MoW2N3 (P-62m)
functional: PET-MAD-S 1.6 (machine-learned potential)
lowest optical phonon at the zone centre (negative if imaginary): 30.43 cm⁻¹

GaAlB2N4 (Cm)
functional: PET-OMat-S+D3(BJ) (machine-learned potential)
lowest optical phonon at the zone centre (negative if imaginary): 188.5 cm⁻¹

Ru2NbTi (P4/mmm)
functional: PET-OMat-S (machine-learned potential)
lowest optical phonon at the zone centre (negative if imaginary): 136.0 cm⁻¹

PdCoFe (I4mm)
functional: PET-OMat-S (machine-learned potential)
remark: doubtful: it relaxed to a cell whose proportions differ from the given one's by over 8%
lowest optical phonon at the zone centre (negative if imaginary): 141.2 cm⁻¹

Hg5Se2Te3 (C2)
functional: PBE
lowest optical phonon at the zone centre (negative if imaginary): 20.70 cm⁻¹

CrWSi4 (Cmmm)
functional: PET-OMat-S (machine-learned potential)
lowest optical phonon at the zone centre (negative if imaginary): 188.0 cm⁻¹

Ga3PAsSb (Cm)
functional: PBE
lowest optical phonon at the zone centre (negative if imaginary): 63.10 cm⁻¹

In4AlPAs4 (R3m)
functional: PET-MAD-S 1.6 (machine-learned potential)
lowest optical phonon at the zone centre (negative if imaginary): 33.74 cm⁻¹

GaIn2Se3 (P1)
functional: PBE+D3(BJ)
lowest optical phonon at the zone centre (negative if imaginary): 42.48 cm⁻¹

Pb6S5Se (P-3m1)
functional: PBEsol
lowest optical phonon at the zone centre (negative if imaginary): 30.08 cm⁻¹

Nb5TaN6 (P-62m)
functional: MACE-MPA-0 (machine-learned potential)
lowest optical phonon at the zone centre (negative if imaginary): 163.7 cm⁻¹

VScNO (R3m)
functional: PET-OMAD-S (machine-learned potential)
lowest optical phonon at the zone centre (negative if imaginary): 244.2 cm⁻¹

YPbPS (P4/mmm)
functional: PBEsol
lowest optical phonon at the zone centre (negative if imaginary): 59.95 cm⁻¹

Ga2CO (P3m1)
functional: PBE
lowest optical phonon at the zone centre (negative if imaginary): 113.3 cm⁻¹

Zn2CdMg2S5 (R3m)
functional: PET-OMat-S (machine-learned potential)
lowest optical phonon at the zone centre (negative if imaginary): 39.29 cm⁻¹

NiPdCo (P3m1)
functional: EAM (force field)
lowest optical phonon at the zone centre (negative if imaginary): 87.48 cm⁻¹

Ga3NPAs (Cm)
functional: MACE-MPA-0 (machine-learned potential)
lowest optical phonon at the zone centre (negative if imaginary): 86.28 cm⁻¹

GaInNSb (P3m1)
functional: MACE-MPA-0 (machine-learned potential)
lowest optical phonon at the zone centre (negative if imaginary): 60.26 cm⁻¹

NbTaAsP (P3m1)
functional: PBE
lowest optical phonon at the zone centre (negative if imaginary): 171.2 cm⁻¹

IrNi2Au (Pmmm)
functional: PET-OMat-S (machine-learned potential)
lowest optical phonon at the zone centre (negative if imaginary): 86.84 cm⁻¹

Mo3W4 (I4/mmm)
functional: EAM (force field)
lowest optical phonon at the zone centre (negative if imaginary): 81.33 cm⁻¹

BiNaSeTe (R3m)
functional: SevenNet-0 (machine-learned potential)
lowest optical phonon at the zone centre (negative if imaginary): 56.24 cm⁻¹

RhCo (P-6m2)
functional: PET-OMat-S (machine-learned potential)
lowest optical phonon at the zone centre (negative if imaginary): 162.8 cm⁻¹

Pt2CdSn (P-6m2)
functional: LDA
lowest optical phonon at the zone centre (negative if imaginary): 107.8 cm⁻¹

GaCuI4 (C2/m)
functional: PBE+D3(BJ)
lowest optical phonon at the zone centre (negative if imaginary): 34.17 cm⁻¹

GaAlSb2 (Cm)
functional: PET-OMat-S (machine-learned potential)
lowest optical phonon at the zone centre (negative if imaginary): 46.77 cm⁻¹

Zn5S3SeTe (Imm2)
functional: PBE
lowest optical phonon at the zone centre (negative if imaginary): 46.49 cm⁻¹

NiPdPtCo (P4mm)
functional: EAM (force field)
lowest optical phonon at the zone centre (negative if imaginary): 93.49 cm⁻¹

SnMg2Br6 (C2/m)
functional: PBE+D3(BJ)
lowest optical phonon at the zone centre (negative if imaginary): 29.09 cm⁻¹

CdSrF4 (R-3m)
functional: PET-MAD-S 1.6 (machine-learned potential)
lowest optical phonon at the zone centre (negative if imaginary): 85.30 cm⁻¹

BiAu2InSb2 (R3m)
functional: PET-OMat-S (machine-learned potential)
lowest optical phonon at the zone centre (negative if imaginary): 23.43 cm⁻¹

PtFeSi2 (P21)
functional: PBEsol
lowest optical phonon at the zone centre (negative if imaginary): 89.15 cm⁻¹